DFT results

At the r²SCAN+rVV10 level, YBiTe [P4/nmm] shows a states at the Fermi level of 0.12 per eV per atom. According to r2SCAN, Y2Rh4Pt2B [I4/mmm] has a colour CIELAB (L*) of 79, a colour CIELAB (a*) of -4, a colour CIELAB (b*) of 0.00 and a colour CIELAB (C*) of 4. According to HSE06, In₃SBr₇ [P3m1] has a calculated band gap of 3.3 eV. According to r²SCAN+rVV10 shifted to the HSE06 gap, C₆H₁₅Cl₃N₃Sc [P2₁/m] has an onset of direct absorption at 1 per μm of 6.09 eV, a calculated onset above band gap of 0.07 eV, an onset of direct absorption at 10 per μm of 6.34 eV, a direct absorption at 589 nm of 0.00 per μm and an efficiency of an ideal solar cell 0.5 μm thick by direct absorption of 0.0 %. At the r2SCAN level, Y₃Ge₂S [Immm] shows a reflectance (450 nm) of 30 %, a reflectance (550 nm) of 34 %, a reflectance (633 nm) of 39 % and a reflectance (650 nm) of 40 %. According to r2SCAN, BaRh3Ge6 [Cmcm] has a permittivity at 633 nm (ε1) of 5.4 and a permittivity at 633 nm (ε2) of 16. According to r2SCAN, ErNi₂P₂ [I4/mmm] has a permittivity at 633 nm (ε1) of 1.5 and a permittivity at 633 nm (ε2) of 13. At the r2SCAN level, the 193Ir Mössbauer spectrum of Cr₅MnIr₆ [Immm] shows a mean isomer shift against Ir metal of 1.10 mm/s.